## cubic Ca₆SnO₈ (Fm3̄m, cubic), H_O (6-fold site), 1/16 substitution
r2SCAN meta-GGA results
substitution energy: 6.89 eV